## lanthanum copper aluminum oxide (La₁₅Cu₁₆AlO₄₈) in Cm, monoclinic
r²SCAN+U results
E_f: -2.2 eV atom⁻¹

## Ba6MnNb4O18 in R-3m
r2SCAN results
E_f: -3.1 eV atom⁻¹